Mg<sub>2</sub>Zn (Ibam, #72), (110) facet by the study of adsorption in HSE06 (starting from r²SCAN's structures) -> HSE06 adsorption energy of Cl -1.86 eV, OH adsorption energy (HSE06) -1.45 eV, HSE06 adsorption energy difference E<sub>ads</sub>(Cl) − E<sub>ads</sub>(OH) -0.41 eV
Ti<sub>5</sub>Cu<sub>4</sub> (I4/mmm, #139), (110) facet by the study of adsorption in HSE06 (starting from r²SCAN's structures) -> HSE06 adsorption energy of Cl -2.92 eV
Mg<sub>4</sub>Ti<sub>3</sub>N<sub>6</sub> (R-3m, #166), (0001) facet by the study of adsorption in HSE06 (starting from r²SCAN's structures) -> HSE06 adsorption energy of Cl -1.98 eV, OH adsorption energy (HSE06) -2.04 eV, HSE06 adsorption energy difference E<sub>ads</sub>(Cl) − E<sub>ads</sub>(OH) 0.06 eV